Calculated properties

Crystal  Method  Remark  Result
Ga0.41In0.31Ge0.15Sn0.13O1.64 glass  r2SCAN+rVV10  a learned potential made the glass  density 5.922 g/cm³; Young's modulus 107 GPa; mean coordination of the cations 5.16; mean bond length 2.001 Å; formation energy -1.86 eV/atom
amorphous Zn40Ga30Sn30 oxide  r2SCAN+rVV10  a learned potential made the glass  density 5.856 g/cm³; Young's modulus 108 GPa; mean coordination of the cations 4.88; mean bond length 1.994 Å; formation energy -1.76 eV/atom
amorphous Si78Ca22 oxide  r2SCAN+rVV10  a learned potential made the glass  density 2.497 g/cm³; Young's modulus 67.1 GPa; mean coordination of the cations 4.42; mean bond length 1.856 Å; formation energy -3.06 eV/atom
La0.45Si0.35Al0.2O1.68 glass  r2SCAN+rVV10  a learned potential made the glass  density 4.564 g/cm³; Young's modulus 77.0 GPa; mean coordination of the cations 5.50; mean bond length 2.186 Å; formation energy -3.43 eV/atom
silicon scandium oxynitride glass (Sc/(Si+Sc) = 0.16, N/(N+O) = 0.22)  a learned potential  -  density 2.630 g/cm³; number density 74.92 atoms/nm³; mean coordination of the cations 4.22
amorphous Zr30Ta29Ti21Hf20 oxide  r2SCAN+rVV10  a learned potential made the glass  density 6.662 g/cm³; Young's modulus 122 GPa; mean coordination of the cations 6.07; mean bond length 2.046 Å; formation energy -3.39 eV/atom
Co-Fe-Ta glass (40 at.% Fe and 10 at.% Ta, balance Co)  DFT (r2SCAN)  a learned potential made the glass  density 9.618 g/cm³; mean coordination 12.7; mean bond length 2.593 Å; formation energy 0.0590 eV/atom
amorphous Si72B23Ge5 oxide  r2SCAN+rVV10  a learned potential made the glass  density 2.267 g/cm³; Young's modulus 54.2 GPa; mean coordination of the cations 3.77; mean bond length 1.581 Å; formation energy -2.82 eV/atom
amorphous Hf58Sr23Si19 oxynitride with 6% N  r2SCAN+rVV10  a learned potential made the glass  density 6.894 g/cm³; Young's modulus 102 GPa; mean coordination of the cations 5.80; mean bond length 2.167 Å; formation energy -3.39 eV/atom
Si0.63Y0.25Ta0.12O1.94 glass  a learned potential  -  density 3.610 g/cm³; number density 68.98 atoms/nm³; mean coordination of the cations 4.758
Sn0.43Ge0.29In0.28O1.86 glass  r2SCAN+rVV10  a learned potential made the glass  density 6.112 g/cm³; Young's modulus 113 GPa; mean coordination of the cations 5.52; mean bond length 2.031 Å; formation energy -1.75 eV/atom
In0.67Sn0.18Zn0.09Al0.06O1.55 glass  r2SCAN+rVV10  a learned potential made the glass  density 6.661 g/cm³; Young's modulus 121 GPa; mean coordination of the cations 5.60; mean bond length 2.125 Å; formation energy -1.85 eV/atom
As0.41Se0.41Ge0.18 glass  a learned potential  -  density 4.353 g/cm³; number density 34.41 atoms/nm³; mean coordination 2.788
InSnZnOx glass (In:Sn:Zn = 67:21:12)  r2SCAN+rVV10  a learned potential made the glass  density 6.747 g/cm³; Young's modulus 116 GPa; mean coordination of the cations 5.58; mean bond length 2.129 Å; formation energy -1.75 eV/atom
Hf0.68Zr0.23Al0.09O1.96 glass  r2SCAN+rVV10  a learned potential made the glass  density 8.020 g/cm³; Young's modulus 146 GPa; mean coordination of the cations 6.27; mean bond length 2.096 Å; formation energy -3.67 eV/atom
a-Zr26.1Si5.2Sr3.1O65.6  r2SCAN+rVV10  a learned potential made the glass  density 4.978 g/cm³; Young's modulus 117 GPa; mean coordination of the cations 6.23; mean bond length 2.134 Å; formation energy -3.53 eV/atom
silicon boron oxynitride glass (B/(Si+B) = 0.2, N/(N+O) = 0.34)  r2SCAN+rVV10  a learned potential made the glass  density 2.346 g/cm³; Young's modulus 103 GPa; mean coordination of the cations 3.76; mean bond length 1.628 Å; formation energy -2.14 eV/atom
Al0.81Sr0.19O1.41 glass  r2SCAN+rVV10  a learned potential made the glass  density 3.287 g/cm³; Young's modulus 108 GPa; mean coordination of the cations 4.81; mean bond length 2.022 Å; formation energy -3.25 eV/atom
Si0.77Sr0.23O1.77 glass  r2SCAN+rVV10  a learned potential made the glass  density 2.851 g/cm³; Young's modulus 61.7 GPa; mean coordination of the cations 4.61; mean bond length 1.949 Å; formation energy -3.07 eV/atom
amorphous Hf50Ba24Si18La8 oxynitride with 42% N  r2SCAN+rVV10  a learned potential made the glass  density 7.093 g/cm³; Young's modulus 93.1 GPa; mean coordination of the cations 5.74; mean bond length 2.320 Å; formation energy -2.63 eV/atom
amorphous Si54B46 oxynitride with 25% N  r2SCAN+rVV10  a learned potential made the glass  density 2.169 g/cm³; Young's modulus 68.7 GPa; mean coordination of the cations 3.49; mean bond length 1.555 Å; formation energy -2.25 eV/atom
Te0.35As0.33Sb0.32 glass  r2SCAN+rVV10  a learned potential made the glass  density 5.670 g/cm³; Young's modulus 24.4 GPa; mean coordination 2.78; mean bond length 2.745 Å; formation energy 0.0660 eV/atom
Se0.43Ge0.38Ga0.19 glass  r2SCAN+rVV10  a learned potential made the glass  density 4.910 g/cm³; Young's modulus 42.4 GPa; mean coordination 3.35; mean bond length 2.482 Å; formation energy -0.239 eV/atom
InZnSnOx glass (In:Zn:Sn = 55:24:21)  r2SCAN+rVV10  a learned potential made the glass  density 6.634 g/cm³; Young's modulus 109 GPa; mean coordination of the cations 5.34; mean bond length 2.108 Å; formation energy -1.73 eV/atom
Se0.39Te0.34Sb0.27 glass  r2SCAN+rVV10  a learned potential made the glass  density 5.487 g/cm³; Young's modulus 20.1 GPa; mean bond length 2.719 Å; formation energy -0.0694 eV/atom
Te0.35Ge0.34Se0.31 glass  r2SCAN+rVV10  a learned potential made the glass  density 4.908 g/cm³; Young's modulus 20.4 GPa; mean coordination 2.70; mean bond length 2.531 Å; formation energy -0.0626 eV/atom
Co0.74P0.17B0.09 glass  DFT (r2SCAN)  a learned potential made the glass  density 7.955 g/cm³; mean coordination 11.7; mean bond length 2.430 Å; formation energy -0.0968 eV/atom
Ti0.62Ge0.27Zr0.11O2 glass  r2SCAN+rVV10  a learned potential made the glass  density 4.265 g/cm³; Young's modulus 118 GPa; mean coordination of the cations 5.46; mean bond length 1.936 Å; formation energy -2.91 eV/atom
Se0.45As0.43Ge0.12 glass  r2SCAN+rVV10  a learned potential made the glass  density 4.453 g/cm³; Young's modulus 18.0 GPa; mean coordination 2.67; mean bond length 2.436 Å; formation energy -0.0488 eV/atom
amorphous Si69La25Zn6 oxide  r2SCAN+rVV10  a learned potential made the glass  density 3.607 g/cm³; Young's modulus 64.9 GPa; mean coordination of the cations 4.74; mean bond length 1.982 Å; formation energy -3.12 eV/atom
Se0.486Te0.324Si0.19 glass  a learned potential  -  density 4.116 g/cm³; number density 29.14 atoms/nm³; mean coordination 2.422
Ge0.47Se0.38Te0.15 glass  r2SCAN+rVV10  a learned potential made the glass  density 4.900 g/cm³; Young's modulus 26.1 GPa; mean coordination 2.91; mean bond length 2.527 Å; formation energy -0.0795 eV/atom